Relaxed structures from a DFT study of the reaction Ge2H6(g) → Ge2H5* + H* (dissociative adsorption) at the two atoms of one dimer (bare Ge and bare Ge) on clean Si(001)-2×1

They can include metastable forms and reference structures, such as a clean host or a free molecule. Learned potentials proposed many of the starting structures, and made any amorphous part.

A slab (Ge4H38Si110), relaxed in r2SCAN+rVV10 with the first 64 atoms held:
152
Lattice="15.3748 0 0 0 15.3748 0 0 0 27.5" pbc="T T F"
H 1.922 0.789 6
H 5.766 0.789 6
H 9.609 0.789 6
H 13.453 0.789 6
H 1.922 3.055 6
H 5.766 3.055 6
H 9.609 3.055 6
H 13.453 3.055 6
H 1.922 4.633 6
H 5.766 4.633 6
H 9.609 4.633 6
H 13.453 4.633 6
H 1.922 6.899 6
H 5.766 6.899 6
H 9.609 6.899 6
H 13.453 6.899 6
H 1.922 8.476 6
H 5.766 8.476 6
H 9.609 8.476 6
H 13.453 8.476 6
H 1.922 10.742 6
H 5.766 10.742 6
H 9.609 10.742 6
H 13.453 10.742 6
H 1.922 12.32 6
H 5.766 12.32 6
H 9.609 12.32 6
H 13.453 12.32 6
H 1.922 14.586 6
H 5.766 14.586 6
H 9.609 14.586 6
H 13.453 14.586 6
Si 1.922 1.922 6.968
Si 5.766 1.922 6.968
Si 9.609 1.922 6.968
Si 13.453 1.922 6.968
Si 1.922 5.766 6.968
Si 5.766 5.766 6.968
Si 9.609 5.766 6.968
Si 13.453 5.766 6.968
Si 1.922 9.609 6.968
Si 5.766 9.609 6.968
Si 9.609 9.609 6.968
Si 13.453 9.609 6.968
Si 1.922 13.453 6.968
Si 5.766 13.453 6.968
Si 9.609 13.453 6.968
Si 13.453 13.453 6.968
Si 0 1.922 8.327
Si 3.844 1.922 8.327
Si 7.687 1.922 8.327
Si 11.531 1.922 8.327
Si 0 5.766 8.327
Si 3.844 5.766 8.327
Si 7.687 5.766 8.327
Si 11.531 5.766 8.327
Si 0 9.609 8.327
Si 3.844 9.609 8.327
Si 7.687 9.609 8.327
Si 11.531 9.609 8.327
Si 0 13.453 8.327
Si 3.844 13.453 8.327
Si 7.687 13.453 8.327
Si 11.531 13.453 8.327
Si 3.886 0 9.675
Si 7.641 0 9.674
Si 11.566 0 9.693
Si 15.339 0 9.692
Si 3.88 3.842 9.692
Si 7.65 3.844 9.696
Si 11.568 3.846 9.679
Si 15.336 3.843 9.673
Si 3.892 7.687 9.673
Si 7.644 7.688 9.675
Si 11.567 7.687 9.691
Si 15.342 7.688 9.691
Si 3.882 11.534 9.69
Si 7.651 11.53 9.697
Si 11.568 11.529 9.678
Si 15.336 11.532 9.672
Si 1.937 -0.001 10.943
Si 9.591 0.001 10.94
Si 1.909 3.845 10.944
Si 1.943 7.685 10.936
Si 9.594 7.689 10.941
Si 1.911 11.533 10.94
Si 9.619 3.851 10.956
Si 9.62 11.522 10.957
Si 5.764 0 11.127
Si 13.456 3.839 11.117
Si 5.767 7.687 11.128
Si 13.454 7.687 11.148
Si 13.455 11.536 11.115
Si 13.454 0 11.154
Si 5.761 3.844 11.158
Si 5.763 11.53 11.158
Si 1.922 1.921 12.268
Si 9.607 1.921 12.272
Si 1.925 5.766 12.267
Si 9.598 5.779 12.28
Si 1.936 9.609 12.255
Si 9.605 9.597 12.286
Si 1.92 13.451 12.271
Si 9.605 13.455 12.27
Si 13.454 1.934 12.545
Si 13.465 5.747 12.533
Si 13.461 9.627 12.53
Si 13.454 13.44 12.545
Si 5.766 1.908 12.551
Si 5.762 5.777 12.551
Si 5.764 9.597 12.551
Si 5.763 13.467 12.551
Si 3.737 1.812 13.801
Si 7.791 1.807 13.809
Si 0.104 2.03 13.799
Si 11.43 2.03 13.801
Si 11.434 5.629 13.758
Si 0.118 5.662 13.78
Si 3.733 5.895 13.809
Si 7.781 5.884 13.819
Si 3.735 9.481 13.808
Si 7.782 9.488 13.819
Si 0.124 9.716 13.754
Si 11.437 9.744 13.771
Si 0.101 13.333 13.806
Si 11.428 13.351 13.796
Si 3.735 13.559 13.806
Si 7.789 13.57 13.806
Si 10.552 0.003 14.536
Si 8.665 3.848 14.512
Si 2.868 3.854 14.522
Si 2.862 11.518 14.526
Si 8.66 11.527 14.507
Si 0.971 15.369 14.536
Si 0.915 7.693 14.649
Ge 10.664 7.684 14.707
Si 0.645 3.849 15.238
Si 10.893 3.849 15.234
Si 0.633 11.506 15.242
Si 10.882 11.537 15.231
Si 3.194 0 15.253
Si 8.33 0 15.268
Si 3.216 7.689 15.312
Ge 8.224 7.686 15.46
H 15.367 7.988 16.198
H 11.755 7.374 16.38
H 12.324 9.598 17.354
H 14.964 5.883 17.463
Ge 14.77 7.388 17.548
Ge 12.468 8.101 17.574
H 0.235 8.025 18.645
H 11.756 7.639 18.836
